CsF14NO2W2 [P-1]
functional: r2SCAN+rVV10
compression modulus: 20 GPa

Ti2MoC2 [C2/m]
functional: DFT-r2SCAN
compression modulus: 196 GPa

CaPbSe3Sn [P3m1]
functional: r2SCAN+rVV10
compression modulus: 54 GPa

IrRhSb2TaY [I2_12_12_1]
functional: DFT-r2SCAN
compression modulus: 144 GPa

Ag2As2FeMn3Ni3O24P4Pt [P1]
functional: r2SCAN+U
compression modulus: 122 GPa

Mg2SnSiN4 [I-42m]
functional: DFT-r2SCAN
compression modulus: 164 GPa

AlCo4Cu5O10 [R-3m]
functional: r2SCAN+U
compression modulus: 197 GPa

GaSr2 [Pnma]
functional: DFT-r2SCAN
compression modulus: 23 GPa

WSeS [Pnnm]
functional: r2SCAN+D4
compression modulus: 53 GPa

Cu2Er2In [P4/mbm]
functional: DFT-r2SCAN
compression modulus: 83 GPa

Li2FeCoAs2 [P-4m2]
functional: DFT-r2SCAN
compression modulus: 56 GPa

In2Ga3O6N [Imm2]
functional: DFT-r2SCAN
compression modulus: 93 GPa

ferric arsenate [Cmmm]
functional: r2SCAN+U
compression modulus: 215 GPa

Co4Ga5Pt [P4/m]
functional: DFT-r2SCAN
compression modulus: 183 GPa

GaInSe3 [Cc]
functional: r2SCAN+rVV10
compression modulus: 32 GPa

HfNb3Ti2 [Cmmm]
functional: DFT-PBEsol
compression modulus: 140 GPa

K2S4U [I4/mmm]
functional: DFT-r2SCAN
compression modulus: 34 GPa

Cs2NaAs3O9 [P213]
functional: DFT-r2SCAN
compression modulus: 16 GPa

S3SeZn4 [I-42m]
functional: DFT-r2SCAN
compression modulus: 75 GPa

RhSn3 [Cmce]
functional: r2SCAN+rVV10
compression modulus: 94 GPa

MgGa2GeN4 [I-42m]
functional: DFT-r2SCAN
compression modulus: 181 GPa

BaNb4O8Sr2Te [P2_1/m]
functional: DFT-PBEsol
compression modulus: 116 GPa

BCuSSe [Cc]
functional: DFT-r2SCAN
compression modulus: 109 GPa

AsHgP [P4_12_12]
functional: r2SCAN+rVV10
compression modulus: 58 GPa

SnSe2 [R-3m]
functional: r2SCAN+rVV10
compression modulus: 32 GPa

Ag3HfPd2 [P4/mmm]
functional: DFT-PBEsol
compression modulus: 147 GPa

AsCa2NaS4Y2 [C2/m]
functional: r2SCAN+rVV10
compression modulus: 63 GPa

Zn2SnSeSCl4 [Pcca]
functional: r2SCAN+rVV10
compression modulus: 23 GPa

MnO5Te2 [P4_2/nbc]
functional: r2SCAN+U
compression modulus: 54 GPa

Mn5O12Si [Cmmm]
functional: r2SCAN+U
compression modulus: 257 GPa

BiHf [P2_13]
functional: DFT-r2SCAN
compression modulus: 103 GPa

BrF3O4Sb4 [Pm]
functional: r2SCAN+rVV10
compression modulus: 26 GPa